Formula & Space group & Case & Theory & Remark & Result \\
\hline
gaseous ZrCl2(NMe2)2 & - & name: dichlorobis(dimethylamido)zirconium & ωB97M-V//ωB97X-D3(BJ) & - & Zr 4d character of the excess-electron orbital in the relaxed anion 77 %; Zr 5s character of the excess-electron orbital in the relaxed anion 10 %; Cl 3p character of the excess-electron orbital in the relaxed anion 5 %; portion of the geometry-optimised anion's extra-electron orbital falling outside the shells occupied in the free atoms 4 %; RMS radius of the excess-electron orbital in the relaxed anion 1.7 Å \\
Al & Fm-3m & Ru on Al's site at the coherent twin boundary on (111), relative to its site in the bulk & PBEsol on rescaled r2SCAN geometries (VASP) & not checked against measurements; the reference site may not be converged & site energy at 0.0 Å from the fault center (hexagonal stacking) 0.021 eV; relative energy of the site with local cubic stacking at a distance of 2.3 Å from the middle of the fault 0.203 eV; relative energy of the site with local cubic stacking at a distance of 4.6 Å from the middle of the fault -0.014 eV \\
the reaction Ru(Me-amd)2(CO)2* → Ru(Me-amd)2(CO)* + CO* on Ru(0001) precovered with 10.1 H per nm² & - & 1.59 nm² cell, Me-amd: N,N'-dimethylacetamidinate & harmonic transition-state theory on RPBE//rev-vdW-DF2 & the search may have missed a lower arrangement of the layer; may be too fast, as any rise to the separated fragments isn't counted; the reactant is unbound in this method, so this means little & lg(k_fwd/s⁻¹) at 200 °C 10.4; lg(k_fwd/s⁻¹) at 300 °C 10.7; lg(k_fwd/s⁻¹) at 400 °C 11.0 \\
cubic Si & Fd-3m & 1/2[1-10](111) slip, shuffle-type slip, both in-plane axes shortened by 2% & DFT (r2SCAN) & not checked against measurements & γ_usf, relaxed parallel as well as perpendicular to the slip plane 1670 mJ/m²; normalised shear displacement at the peak of the γ-line, relaxed laterally and along the normal 0.5 \\
clean Mo(110) & - & surface Mo atom (bonded to 10 Mo, and to C of the adsorbate; level with the adsorbate-free surface's top heavy atom) beside intact adsorbed HCOOH, adsorbed at an areal density of 0.89/nm² & PBEsol ΔSCF on r2SCAN+rVV10 geometries & - & molybdenum 3d5/2 electron binding energy below the Fermi level after calibration against a single experimental peak 227.58 eV; Mo 3d5/2 CLS relative to the substrate component -0.32 eV \\
one Na atom on a substrate-free 1T-ZrS2 single layer with an isolated S vacancy in the upper atomic plane of S & - & adsorption from the upper side, 47 sheet atoms per supercell & HSE06+rVV10 on r2SCAN+rVV10 geometries & - & top filled electronic level, measured from the vacuum level on the side where the atom sits -4.55 eV; lowest unoccupied level relative to vacuum on the atom side -4.28 eV \\
LiCaPb & P-6m2 & r2SCAN structure & PBEsol + Boltzmann transport with a constant mean free path & the same calculation in r2SCAN missed its lab check & low-field ordinary Hall constant at 295 K for a field applied along the a direction (positive if hole-like) 14.4 ×10⁻¹⁰ m³/C; R_H (ordinary, B → 0, B ∥ c, T = 295 K, negative if electron-like) 15.9 ×10⁻¹⁰ m³/C; orientationally averaged weak-field ordinary Hall coefficient at 295 K 14.9 ×10⁻¹⁰ m³/C \\
the aqueous cleavage of the Si-N bond of Si(NHSiH3)3-NH2 (a cluster model of silicon nitride) by two HF & - & 3 further explicit waters, etchant at 1 mol/L, its parts already together, associative path & r2SCAN-D4/SMD//B3LYP-D4 & this method missed its lab check; ωB97M-V's Si-N barriers are far below those from measured etch rates & largest free energy barrier at 25 °C measured from the reactants or any preceding minimum 24.3 kJ mol⁻¹; log10 k (Eyring, per bond, k in s⁻¹, 25 °C, 1 M preassociated etchant) 8.5 \\
the reaction CH3C(C)CH2* → CH3C(C)CH* + H* on Ni(111) & - & - & rev-vdW-DF2 & - & C–H distance in the transition state, breaking bond 1.70 Å; magnitude of the imaginary vibrational wavenumber at the saddle point, slab kept rigid 852 cm^-1; transition-state net Bader charge of the adsorbate -0.65 e; ZPVE correction to the forward barrier height -0.14 eV \\
(101) surface of α-cristobalite SiO2 with 4.9 Q³ silanols/nm² & - & band of the O-H stretch of OH bonded to Hf and Si (one mode per cell) at the reacting site after the step O-HfCl3* + NH3 → O-HfCl2(NH2)* + HCl (earlier: HfCl4 binds at O-H and loses Cl as HCl), slab model with a cell area of 1.6 nm² & DFT (PBEsol) & not checked against measurements; the product may have lower forms; rough, from few k-points & in-plane IR intensity per cell (x + y) 210 km/mol \\
amorphous InGaZnO4 & - & O atom (bonded to 1 In and 3 Zn; 3.09 Å from the defect) at an O vacancy holding two H (charge +2; as one H on metal and a hydroxyl; the missing O was bonded to 2 In and 1 Zn; nearest metals In at 2.0 Å, In at 2.3 Å, Zn at 2.7 Å, Ga at 3.4 Å and Ga at 3.6 Å) & DFT (r2SCAN) & not checked against measurements; a learned potential made the glass; the structure isn't a minimum in HSE06; without the cell's charged background, about 0.2 eV higher per unit of positive charge; with the core hole its sign may differ & initial-state ΔBE(O 1s) vs. the O mean in the defect-free film 0.20 eV; O 1s binding energy shift in the initial-state approximation, relative to the same atom without the defect 0.28 eV \\
homogeneous gas-phase silylation step TiCl4 + Si2Cl6 → Ti(SiCl3)Cl3 + SiCl4 & - & - & transition-state theory with Eckart tunneling on r2SCAN-D4//ωB97X-D3(BJ) & not checked against measurements & log10 rate constant (cm3 molecule-1 s-1, 100 °C, high-P limit) -47.3; log10 rate constant (cm3 molecule-1 s-1, 200 °C, high-P limit) -40.5; log10 rate constant (cm3 molecule-1 s-1, 300 °C, high-P limit) -36.1; log10 rate constant (cm3 molecule-1 s-1, 400 °C, high-P limit) -32.9 \\
anatase TiO2 & - & Cu atom occupying a Ti lattice site (Cu(Ti)), charge -1, spin 1, about D2d symmetry, nucleus: Cu with 6 O at 1.96 to 1.99 Å, part of the defect and with the most spin & DD-PBE0 on HSE06 geometries & - & net spin within the atom's Voronoi cell 1.045 electrons \\
gas-phase ion-pair formation e⁻ + Hf(NMe2)(OH) → Hf(OH)⁺ + NMe2⁻ + e⁻ & - & - & CCSD(T)//ωB97X-D3(BJ) & not checked against measurements & thermochemical reaction threshold ΔE(0 K) 9.97 eV \\
polar dissociation of an isolated TiF3(NH2) molecule to TiF3⁺ and NH2⁻ by electron impact & - & - & ωB97M-V//ωB97X-D3(BJ) & not checked against measurements & thermochemical reaction threshold ΔE(0 K) 12.21 eV \\
wurtzite ZnO & P63mc & Cu on Zn's site & DD-RSH-CAM & this method missed its lab check on levels & ZPL (e⁻ capture at q = +1) 3.36 eV; lattice relaxation energy for electron capture by the +1 charge state 0.85 eV; average phonon energy ⟨ħω⟩ for electron trapping at a defect of charge +1 66 meV; lower bound on the Huang–Rhys factor S for electron capture in charge state +1 13.0; classical barrier for nonradiative electron capture in the +1 charge state 1.85 eV; emission peak energy for radiative electron capture in charge state +1 2.51 eV \\